Computed values

Compound; Symmetry; Functional; Remark; Result
HfSe₂Cl₂; P-1; rVV10; -; "harmonic average of the effective mass of holes over crystal directions 1.907 m_0; G_Hill 13.90 GPa; E_Hill 35.80 GPa; VRH Poisson's ratio 0.288"
As₄Te₄SeS; P2/m; r2SCAN+D3(BJ); doubtful; harmonic average of the effective mass of holes over crystal directions 0.293 m_0
TlRbO; R3m; HSE12s+SOC; doubtful; harmonic average of the effective mass of holes over crystal directions 2.483 m_0
InAl3Se4; P63mc; r2SCAN+D3(BJ); -; harmonic average of the effective mass of holes over crystal directions 0.474 m_0
TiAg₃F₇; R3m; rev-vdW-DF2; doubtful; harmonic average of the effective mass of holes over crystal directions 3.332 m_0
RhNa₂CsCl₆; R-3; DFT (r2SCAN); doubtful; harmonic average of the effective mass of holes over crystal directions 4.248 m_0
MgCa₂TeO₆; C2/m; rSCAN; -; harmonic average of the effective mass of holes over crystal directions 1.805 m_0
ZnAg₂SiSSe₃; Cm; BEEF-vdW; -; harmonic average of the effective mass of holes over crystal directions 0.800 m_0